DFT results

HSE06 run on Li₂Cu₃Ni₃ (space group Fmmm, No. 69) (remark: doubtful: the cell and its end members may not have kept one structure) finished: alloy formation enthalpy from the Pm-3m parent compounds LiCu₃ and LiNi₃ = 74.37 meV per atom